When [MoO$_{2}$(C$_{6}$H$_{5}$O)(OH)(H$_{2}$O)$_{2}$](aq) (distorted octahedral, singlet, ligand bound by 1 phenolic O; ligand, in any protonation state: phenolate) is calculated with ωB97M-V/SMD//B3LYP-D4 with no outer waters, the ε$_{HOMO}$ is -8.652 eV, the LUMO energy (may be a diffuse state) is 0.079 eV, the ΔG$_{solv}$ (implicit solvent) is -144.1 kJ mol⁻¹ and the dipole moment μ is 13.80 D.
We ran transition-state theory on ωB97M-V//PBE0-D3(BJ) on the gas-phase reaction Ti(OtBu)4 + H2S → Ti(OtBu)3(SH) + tBuOH (remark: not checked against measurements; the saddle lies below the separated products; the barrier from the reactants' complex may be much higher) and found that its log10(k$_{obs}$/s⁻¹) under pseudo-first-order conditions, 100 Pa co-reactant, 200 °C is -2.9, its log10(k$_{obs}$/s⁻¹) under pseudo-first-order conditions, 100 Pa co-reactant, 300 °C is -2.1 and its log10(k$_{obs}$/s⁻¹) under pseudo-first-order conditions, 100 Pa co-reactant, 400 °C is -1.6.
We ran RPBE on r2SCAN geometries on Rh_i in amorphous Ni$_{50}$Zr$_{50}$ (largest interstitial voids as initial sites, relaxed, arithmetic mean over sites) (remark: not checked against measurements; a learned potential made the glass) and found that its solution energy with bulk rhodium as the reference state is -1.03 eV and its E$_{sol}$ at the TS of the minimum-barrier hop (vs. bulk Rh) is -0.24 eV.
When a neutral C atom on P's site in H-covered InP(001), 2×2 reconstructed (1 H atom per dimer, A$_{cell}$ = 1.39 nm²) is calculated with r2SCAN+rVV10 (remark: a carrier lies partly on the slab's underside), the mean length of the C atom's bonds to the host (in the top atomic layer (a covered site)) is 2.13 Å, the mean length of the C atom's bonds to the host (in the top atomic layer (a threefold site next to one anion)) is 2.08 Å, the average bond length between C in the third atomic layer and its host neighbors is 2.19 Å, the mean length of the C atom's bonds to the host (in the fifth atomic layer) is 2.21 Å, the mean length of the C atom's bonds to the host (in the seventh atomic layer) is 2.21 Å and the mean length of the C atom's bonds to the host (in the ninth atomic layer) is 2.21 Å.
We ran LAK on r2SCAN geometries on an O atom (bonded to 2 In and 1 Ga; 3.19 Å from the defect) at an O vacancy holding two H (charge 0; as two H on metals; the missing O was bonded to 2 In and 2 Zn; nearest metals Zn at 2.1 Å, In at 2.2 Å, Zn at 2.6 Å, In at 3.2 Å and Ga at 3.4 Å) in low-density amorphous InGaZnO$_{4}$ (5.24 g/cm³) (remark: such values missed their lab check; a learned potential made the glass; includes a lasting rearrangement of the glass) and found that its ¹⁷O quadrupole coupling C_Q (eQV_zz/h) is 4.61 MHz.
When MoO2Cl2 adsorbed on a full inhibitor layer of ethanol (bound by EtOH + OH* → C2H5O* + H2O; 4.7 per nm²) on amorphous Ta2O5 with 4.7 OH per nm² (1.27 nm² cell) is calculated with optB88-vdW//r2SCAN+rVV10 (remark: not checked against measurements; one patch of a glass that a learned potential made; the slab has a lower form), the energy change on adsorption of the intact molecule (negative if bound) is -0.91 eV.
When rutile O$_{2}$Sn in P4$_{2}$/mnm, #136 is calculated with r2SCAN+rVV10 with PBEsol's Born charges and ε∞ (remark: this method missed its lab check), the static k value (at 0 K) is 11.6.
When a single gas-phase pair of neutral Co and Y atoms (lowest-lying electronic state obtained) is calculated with scalar-relativistic r2SCAN, the highest occupied molecular orbital energy at a separation of 2 Å is -3.21 eV.